Simulation summary

At the r2SCAN level, Hf4Pt2In5 (P2/m) shows a density ρ of 12.03 g/cc, an E_hull (compound itself excluded from the hull) of 45 meV atom⁻¹, an atomization energy per atom of 5.00 eV/atom and a density of states at the Fermi energy of 0.40 per eV per atom.
According to r2SCAN, Hf₁₄O₃₂WZr (P1) has a density ρ of 9.88 g/cc, an E_hull (compound itself excluded from the hull) of 24 meV atom⁻¹ and an atomization energy per atom of 7.70 eV/atom.
At the r²SCAN+rVV10 level, Zn2SiTe4 (I-42m) shows a density ρ of 5.33 g/cc, an E_hull (compound itself excluded from the hull) of 13 meV atom⁻¹ and an atomization energy per atom of 2.93 eV/atom.
According to r2SCAN, Pd5GaAl2 (I4/mmm) has a density ρ of 9.43 g/cc, an E_hull (compound itself excluded from the hull) of 61 meV atom⁻¹, an atomization energy per atom of 4.54 eV/atom and a density of states at the Fermi energy of 0.36 per eV per atom.
At the r2SCAN level, AlMn₃ (Fm3̄m) shows a density ρ of 5.42 g/cc, an E_hull (compound itself excluded from the hull) of 26 meV atom⁻¹, an atomization energy per atom of 3.48 eV/atom and a density of states at the Fermi energy of 0.70 per eV per atom.
At the r2SCAN level, Pd₄Zn (R3̄m) shows a density ρ of 11.12 g/cc, an E_hull (compound itself excluded from the hull) of 77 meV atom⁻¹, an atomization energy per atom of 3.78 eV/atom and a density of states at the Fermi energy of 0.74 per eV per atom.
At the r2SCAN level, B3 MgO shows a density ρ of 2.83 g/cc and an atomization energy per atom of 5.11 eV/atom. In experiments on MgO (Fm-3m), the cohesive energy is 1000 kJ/mol, or 5.182 eV per atom. In experiments on MgO (periclase, Fm-3m), the density is 3.58 g/cm³ (298 K).
According to r²SCAN+rVV10, PbGe3Te4 (Pm-3m) has a density ρ of 6.82 g/cc, an E_hull (compound itself excluded from the hull) of 99 meV atom⁻¹ and an atomization energy per atom of 3.24 eV/atom.
According to r2SCAN, CrO₄V-III has a density ρ of 4.04 g/cc, an E_hull (compound itself excluded from the hull) of -4 meV atom⁻¹ and an atomization energy per atom of 5.75 eV/atom.
At the OFR2 level, CrRh₅ (Cmmm) shows a density ρ of 11.87 g/cc and a density of states at the Fermi energy of 1.01 per eV per atom.
At the r2SCAN level, CuK₂Se₄V (Fddd) shows a density ρ of 3.81 g/cc, an E_hull (compound itself excluded from the hull) of -18 meV atom⁻¹ and an atomization energy per atom of 3.61 eV/atom.
At the r2SCAN level, AsRuSe (P2₁/c) shows a density ρ of 7.99 g/cc, an E_hull (compound itself excluded from the hull) of 60 meV atom⁻¹ and an atomization energy per atom of 4.38 eV/atom. Experimentally, AsRuSe (P21/c) has a density of 8.11 g/cm³ (arsenopyrite type, 298 K, X-ray density).
According to r²SCAN+rVV10, AgInMgSe₃ (P4̄) has a density ρ of 4.96 g/cc, an E_hull (compound itself excluded from the hull) of 16 meV atom⁻¹ and an atomization energy per atom of 3.43 eV/atom.
According to r2SCAN, Mg2RhZn3 (R-3m) has a density ρ of 6.15 g/cc, an E_hull (compound itself excluded from the hull) of -69 meV atom⁻¹, an atomization energy per atom of 2.61 eV/atom and a density of states at the Fermi energy of 0.38 per eV per atom.
At the r2SCAN level, CNbTi (P3m1) shows a density ρ of 6.22 g/cc, an E_hull (compound itself excluded from the hull) of 69 meV atom⁻¹, an atomization energy per atom of 6.87 eV/atom and a density of states at the Fermi energy of 0.56 per eV per atom.
At the r2SCAN level, Co₄GaMn₃ (I4/mmm) shows a density ρ of 8.54 g/cc, an E_hull (compound itself excluded from the hull) of 46 meV atom⁻¹, an atomization energy per atom of 4.09 eV/atom and a density of states at the Fermi energy of 0.62 per eV per atom.
At the r²SCAN+rVV10 level, As₂Ga₄GeS (I4̄2m) shows a density ρ of 4.99 g/cc, an E_hull (compound itself excluded from the hull) of 9 meV atom⁻¹ and an atomization energy per atom of 3.57 eV/atom.
According to r2SCAN, Mg₃S₄Zn (P4̄3m) has a density ρ of 2.54 g/cc, an E_hull (compound itself excluded from the hull) of 32 meV atom⁻¹ and an atomization energy per atom of 3.76 eV/atom.
According to r2SCAN, TiW (Fd3̄m) has a density ρ of 11.93 g/cc, an E_hull (compound itself excluded from the hull) of 36 meV atom⁻¹, an atomization energy per atom of 6.34 eV/atom and a density of states at the Fermi energy of 1.38 per eV per atom.
At the r2SCAN level, OsSc₂Sn (P4/mmm) shows a density ρ of 8.32 g/cc, an E_hull (compound itself excluded from the hull) of 38 meV atom⁻¹, an atomization energy per atom of 5.44 eV/atom and a density of states at the Fermi energy of 0.24 per eV per atom.
According to r²SCAN+rVV10, 1T-TaTe2 (P-3m1) has a density ρ of 8.79 g/cc, an E_hull (compound itself excluded from the hull) of 39 meV atom⁻¹, an atomization energy per atom of 4.78 eV/atom and a density of states at the Fermi energy of 0.59 per eV per atom. In the lab, TaTe2 (phase not stated) shows a density of 9.4 g/cm³ (monoclinic).
According to r2SCAN, SmIrIn (P-62m) has a density ρ of 11.56 g/cc, an E_hull (compound itself excluded from the hull) of -8 meV atom⁻¹ and a density of states at the Fermi energy of 0.70 per eV per atom.
According to r2SCAN, AlInO₂ (Pna2₁) has a density ρ of 4.99 g/cc, an E_hull (compound itself excluded from the hull) of 202 meV atom⁻¹ and an atomization energy per atom of 5.17 eV/atom.
According to r2SCAN, IrRh₃ (Pm3̄m) has a density ρ of 15.04 g/cc, an E_hull (compound itself excluded from the hull) of 11 meV atom⁻¹, an atomization energy per atom of 5.85 eV/atom and a density of states at the Fermi energy of 1.15 per eV per atom.